Calculated properties

Formula, Symmetry, Case, experimental value, Method, Remark, Result
(101̄0)-oriented hexagonal Nb₃CN₂ surface, P6̄2m, 4.4 Å thick layer, -, PBEsol, -, density of electronic states g(E) within roughly 0.2 eV on either side of the Fermi level 0.784 states/eV per atom
hexagonal Zr₃Pd₂NiAl₃, P6̄2m, -, -, PBEsol, -, cell volume per atom 16.8 Å^3/atom
Sr2NiZn3Ga4, C222, "Hg substituting for Ga (site 1 of 3), 1 in 12", -, PBEsol, -, substitution energy E_sub 0.20 eV
orthorhombic Pd₂Au₅Zn, Pbam, -, -, PBEsol, -, heat of formation -0.19 eV/atom
rhombohedral ScPt₃Ga₃, R3̄, "neutral platinum self-interstitial, 28-atom simulation cell", -, HISS, -, density of electronic states g(E) within roughly 0.4 eV on either side of the Fermi level 0.263 states/eV per atom
rhombohedral BaLaNO, R3m, -, -, MACE-MPA-0 (machine-learned potential), doubtful: the cell is unstable against strain in DFT, VRH shear modulus G 41.69 GPa; Hill-averaged Young's modulus 107.5 GPa; stiffness matrix element C11 148.9 GPa; stiffness matrix element C12 54.89 GPa; stiffness matrix element C13 49.30 GPa; stiffness matrix element C33 158.5 GPa
PdPt3Ge2, Pmc21, -, -, PBEsol+DMFT, -, largest screened d-shell local moment in the paramagnetic phase 0.014 Bohr magnetons; largest instantaneous d-shell magnetic moment 0.719 Bohr magnetons; quasi-particle mass in units of the bare band mass 1.005
(0001)-oriented rhombohedral Sc₂Pd₂Sn surface, R3̄m, 14.7 Å thick layer, -, r²SCAN+SOC, -, density of electronic states g(E) within roughly 0.2 eV on either side of the Fermi level 0.576 states/eV per atom
BaGaGeH, P3m1, "(11-20) surface, 10.8 Å film", -, PBEsol, -, conduction band minimum below the vacuum level 3.25 eV
(010)-oriented monoclinic Y₆BS₅ surface, C2/m, 11.6 Å thick layer, -, HISS, doubtful: it includes the strain energy of another functional's geometry, surface formation energy 1.05 J m-2
trigonal SnPt₃S₄Se₄, P3̄m1, "phosphorus on the sulfur site (site 1 of 2), site fraction 1/16", -, r²SCAN+D3(BJ)+SOC, doubtful: it includes the strain energy of another functional's geometry, substitution energy E_sub 0.53 eV
tetragonal BaAg₂BiP, P4/nmm, "magnesium on the silver site (4-fold site), site fraction 1/16", -, r²SCAN, -, density of electronic states g(E) within roughly 0.4 eV on either side of the Fermi level 0.204 states/eV per atom
tetragonal Au₆AgIn₂, P4₂/mnm, -, -, PBEsol, without LO-TO splitting, ω_max(Γ) 148 1/cm
cubic CaLaAuZn, F4̄3m, "silver on the gold site, site fraction 1/8", -, WC, -, density of electronic states g(E) within roughly 0.4 eV on either side of the Fermi level 0.687 states/eV per atom
(110)-oriented inverse Heusler Fe₂CoGe surface, -, 6.0 Å thick layer, -, HSE06, -, density of electronic states g(E) within roughly 0.2 eV on either side of the Fermi level 0.244 states/eV per atom; electron spin polarization in an energy window around EF -10.48 %; largest atomic spin magnetic moment 3.223 Bohr magnetons
orthorhombic Ga₂AlP₂Sb, Imm2, -, -, PBEsol, -, bulk modulus K 72 GPa
(101̄0)-oriented hexagonal Cu₅In surface, P6̄2m, 11.9 Å thick layer, -, PBEsol, -, surface formation energy 1.74 J m-2
rhombohedral Sc₄AgCu₂Ga, R3̄m, -, -, r²SCAN+D3(BJ), -, cell volume per atom 17.8 Å^3/atom
trigonal Li₂PtBr₆, P3̄1m, "free-standing 2D crystal, number of layers: 2", -, HSE12s, -, theoretical minimum vertical band gap 3.134 eV
trigonal Sr₉In₃O₂, P3̄, "lead on the indium site (site 1 of 2), site fraction 1/9", -, PBEsol, -, density of electronic states g(E) within roughly 0.4 eV on either side of the Fermi level 0.774 states/eV per atom
tetragonal Sc₃Rh₂Ag, P4/mmm, "neutral silver vacancy, 24-atom cell, μi = μi(pure element)", -, BLYP, doubtful: it includes the strain energy of another functional's geometry, energy of formation 0.75 eV
(110)-oriented orthorhombic Pb₂HgF₆ surface, Immm, 10.0 Å thick layer, -, HSE06, -, theoretical energy gap 4.47 eV
rhombohedral Ag₂PbMnCl₆, R3̄, -, -, PBEsol, -, largest atomic spin magnetic moment 4.417 Bohr magnetons
(0001)-oriented hexagonal Fe₃Si surface, P6₃/mmc, 6.1 Å thick layer, -, PBEsol, -, surface formation energy 2.20 J m-2
(101)-oriented tetragonal MgTi surface, P4/nmm, 8.2 Å thick layer, -, EAM (force field), -, surface formation energy 0.88 J m-2
trigonal IrSn, P3̄m1, "yttrium on the iridium site, site fraction 1/18", -, HSE06, -, density of electronic states g(E) within roughly 0.4 eV on either side of the Fermi level 0.324 states/eV per atom
Cu2Al, P-3m1, -, Cu2Al (γ): formation enthalpy = -68.9 kJ/mol, LDA, doubtful: it includes the strain energy of another functional's geometry, heat of formation -0.23 eV/atom
(010)-oriented monoclinic Y₆C₂NTe₃ surface, C2/m, 11.3 Å thick layer, -, LDA, -, density of electronic states g(E) within roughly 0.2 eV on either side of the Fermi level 0.395 states/eV per atom
tetragonal Sr₂Zn₃Ga₄Si, P4̄m2, "neutral gallium vacancy (site 1 of 3), 30-atom cell, μi = μi(pure element)", -, BEEF-vdW, -, energy of formation 0.98 eV
SrPd2GaSi, P4/nmm, "neutral Si vacancy, 40-atom cell, from the pure elements", -, r²SCAN, -, energy of formation 1.42 eV
rhombohedral CaMgSc₄O₈, R3m, "cadmium on the scandium site (4-fold site), site fraction 1/16", -, optB88-vdW, -, net magnetic moment of the simulation cell (spin only) 0.996 Bohr magnetons; largest atomic spin magnetic moment 0.108 Bohr magnetons
monoclinic MgHg₃Zn₂S₆, Cm, "neutral mercury-on-zinc antisite defect (site 2 of 2), 36-atom cell, μi = μi(pure element)", -, PBEsol, -, energy of formation 1.22 eV